DFT results

* reaction SiCH3* + H* → CH4* + Si* on Si-terminated C54-TiSi2(111): harmonic transition-state theory on r2SCAN+rVV10//rev-vdW-DF2 (remark: the same calculation in rev-vdW-DF2 missed its lab check on barriers; the surface itself rearranges) base-10 logarithm of the per-site reverse rate constant in s⁻¹ at 300 °C and unit coverages -6.8
* SiH₄(a) → SiH₃(a) + H(a) on the Mo(110) surface with a preadsorbed bromine density of 3.6 atoms/nm², 1.12 nm² cell: harmonic transition-state theory on RPBE//rev-vdW-DF2 (remark: an adsorbed state may be short-lived) base-10 logarithm of the per-site reverse rate constant in s⁻¹ at 300 °C and unit coverages 7.4
* reaction AlH₂Br(a) → AlHBr(a) + H(a) on Al-terminated γ-TiAl(110): harmonic transition-state theory on rev-vdW-DF2 (remark: this method missed its lab check on barriers) base-10 logarithm of the per-site reverse rate constant in s⁻¹ at 300 °C and unit coverages 9.1, log10 of the probability of reaction per surface impingement from the gas at 300 °C 0.0
* reaction SiH3SiHSiH3* → SiH3SiH* + SiH3* on Mo/Si-terminated tetragonal MoSi2(110): harmonic transition-state theory on r2SCAN+rVV10//rev-vdW-DF2 (remark: the same calculation in rev-vdW-DF2 missed its lab check on barriers) base-10 logarithm of the per-site reverse rate constant in s⁻¹ at 300 °C and unit coverages 9.9
* reaction O2* → 2 O* on Ru/Si-terminated CsCl-type RuSi(110) precovered with 13.4 O per nm², 0.97 nm² cell: harmonic transition-state theory on optB88-vdW//rev-vdW-DF2 (remark: the same calculation in rev-vdW-DF2 missed its lab check on clean surfaces' barriers; the surface itself rearranges; the layer rearranges into a lower form than its reference; the layer has a lower arrangement that the search missed; the layer rearranges into a higher form than its reference, and a lower one may exist; may include a further rebuilding of the surface; the path may rise further; only an estimate, as no saddle converged) base-10 logarithm of the per-site reverse rate constant in s⁻¹ at 300 °C and unit coverages -16.0
* reaction Si(CH3)3(N(C(CH3)(NCH3))(CH3))* → Si(CH3)2(N(C(CH3)(NCH3))(CH3))* + CH3* on Ru(0001): harmonic transition-state theory on RPBE//rev-vdW-DF2 base-10 logarithm of the per-site reverse rate constant in s⁻¹ at 300 °C and unit coverages -3.7, log10 of the probability of reaction per surface impingement from the gas at 300 °C -22.0
* reaction Al(acac)(CH3)* → Al(acac)* + CH3* on Al-terminated θ-CuAl2(001) precovered with 10.9 O per nm², 1.46 nm² cell, acac: acetylacetonate: harmonic transition-state theory on rev-vdW-DF2 (remark: this method missed its lab check on clean surfaces' barriers; the surface itself rearranges; the layer rearranges into a lower form than its reference; an adsorbed state may be short-lived; the layer has a lower arrangement that the search missed; the barrier may be too high, as the path starts above the reactants' lowest state; counts from the reactant's rearranged layer; the top may be too high, as its layer is in a higher form than the reactant's; may include a further rebuilding of the surface; the path may rise further; only an estimate, as no saddle converged) base-10 logarithm of the per-site reverse rate constant in s⁻¹ at 300 °C and unit coverages -8.8
* the reaction NH3* + F* → NH2* + HF* on Rh(111) precovered with 6.0 N per nm², 1.01 nm² cell: harmonic transition-state theory on RPBE//rev-vdW-DF2 (remark: the layer rearranges into a lower form than its reference; the layer has a lower arrangement that the search missed) base-10 logarithm of the per-site reverse rate constant in s⁻¹ at 300 °C and unit coverages 7.2
* loss of one I atom from adsorbed CoI₂ to the Al/Co-terminated CoAl(110) surface, leaving CoI* and I*: harmonic transition-state theory on optB88-vdW//rev-vdW-DF2 (remark: the same calculation in rev-vdW-DF2 missed its lab check on barriers; the program warned about an electronic state) base-10 logarithm of the per-site reverse rate constant in s⁻¹ at 300 °C and unit coverages 7.9
* *CHOH → *CH + *OH on the Si-terminated (101̄2) facet of NbSi₂: harmonic transition-state theory on rev-vdW-DF2 (remark: this method missed its lab check on barriers) base-10 logarithm of the per-site reverse rate constant in s⁻¹ at 300 °C and unit coverages -8.6
* elementary step Mo(NH₃)(CO)₃* → Mo(CO)₃* + NH₃* on the Mo/N termination of β-Mo₂N(001): harmonic transition-state theory on r2SCAN+rVV10//rev-vdW-DF2 (remark: the same calculation in rev-vdW-DF2 missed its lab check on barriers; the program warned about an electronic state) base-10 logarithm of the per-site reverse rate constant in s⁻¹ at 300 °C and unit coverages 7.7
* the reaction Si2* → 2 Si* on Al/Rh-terminated RhAl(110): harmonic transition-state theory on r2SCAN+rVV10//rev-vdW-DF2 (remark: the same calculation in rev-vdW-DF2 missed its lab check on barriers) base-10 logarithm of the per-site reverse rate constant in s⁻¹ at 300 °C and unit coverages 11.0
* the reaction NH3* + F* → NH2* + HF* on Ni/Si-terminated NiSi(111): harmonic transition-state theory on r2SCAN+rVV10//rev-vdW-DF2 (remark: the same calculation in rev-vdW-DF2 missed its lab check on barriers; a lower minimum than the products' lies just after the saddle) base-10 logarithm of the per-site reverse rate constant in s⁻¹ at 300 °C and unit coverages 11.6
* elementary step SiI₂* + * → SiI* + I* on NiSi₂(111) with Si termination: harmonic transition-state theory on r2SCAN+rVV10//rev-vdW-DF2 (remark: the same calculation in rev-vdW-DF2 missed its lab check on barriers; no saddle, as the path falls straight to the products; a reactant or product has no intact minimum) base-10 logarithm of the per-site reverse rate constant in s⁻¹ at 300 °C and unit coverages 9.2
* the reaction Al(C2H5)3Cl* + RuCl(CO)3* → Al(C2H5)2Cl* + Ru(C2H5)Cl(CO)3* on Al-terminated RuAl(100): harmonic transition-state theory on optB88-vdW//rev-vdW-DF2 (remark: the same calculation in rev-vdW-DF2 missed its lab check on barriers; the barrier may be too low, as DFT didn't follow the whole path; the barrier may be far too high, as the path may not begin at the reactant's lowest pose; an earlier saddle may be higher) base-10 logarithm of the per-site reverse rate constant in s⁻¹ at 300 °C and unit coverages -1.8
* surface reaction SiF₃I* → SiF₃* + I* on the Si-terminated PtSi(011) surface (axes b < a < c): harmonic transition-state theory on RPBE//rev-vdW-DF2 base-10 logarithm of the per-site reverse rate constant in s⁻¹ at 300 °C and unit coverages -4.6, log10 of the probability of reaction per surface impingement from the gas at 300 °C -10.3
* conversion of adsorbed Al(C₂H₅)₃ and adsorbed TiF₄ into adsorbed Al(C₂H₅)₃F and adsorbed TiF₃ on Al-terminated Al₃Ti(110): harmonic transition-state theory on optB88-vdW//rev-vdW-DF2 (remark: the same calculation in rev-vdW-DF2 missed its lab check on barriers; only an estimate, as no saddle converged; a reactant or product has no intact minimum) base-10 logarithm of the per-site reverse rate constant in s⁻¹ at 300 °C and unit coverages 7.2
* dissociation of SiBr₂Cl₂* into SiBrCl₂* and Br* on the Si-terminated TiSi(210) surface (lattice parameters b < c < a): harmonic transition-state theory on RPBE//rev-vdW-DF2 (remark: the saddle is mainly another motion than the bond's breaking) base-10 logarithm of the per-site reverse rate constant in s⁻¹ at 300 °C and unit coverages -2.7, log10 of the probability of reaction per surface impingement from the gas at 300 °C -9.1
* CH₄(a) → CH₃(a) + H(a) on the Ir(111) surface with a preadsorbed iodine density of 5.8 atoms/nm², 1.03 nm² cell: harmonic transition-state theory on RPBE//rev-vdW-DF2 base-10 logarithm of the per-site reverse rate constant in s⁻¹ at 300 °C and unit coverages 6.7, log10 of the unblocked reaction probability per gas-surface encounter at 300 °C (no blocking by the layer) -14.5
* transfer of one hydrogen atom from SiH₂* to the surface, leaving SiH*, on Co/Si-terminated CoSi(100) with Si preadsorbed at an areal density of 12.8 nm⁻², 1.17 nm² cell: harmonic transition-state theory on optB88-vdW//rev-vdW-DF2 (remark: the same calculation in rev-vdW-DF2 missed its lab check on clean surfaces' barriers; the surface itself rearranges; the layer rearranges into a higher form than its reference, and a lower one may exist) base-10 logarithm of the per-site reverse rate constant in s⁻¹ at 300 °C and unit coverages 9.5
* loss of one I atom from adsorbed AlFI₃ to the Al/Ir-terminated IrAl(110) surface, leaving AlFI₂* and I*: harmonic transition-state theory on optB88-vdW//rev-vdW-DF2 (remark: the same calculation in rev-vdW-DF2 missed its lab check on barriers; the saddle has no imaginary mode on a rigid slab; the barrier may be too low, as DFT didn't follow the whole path) base-10 logarithm of the per-site reverse rate constant in s⁻¹ at 300 °C and unit coverages 7.4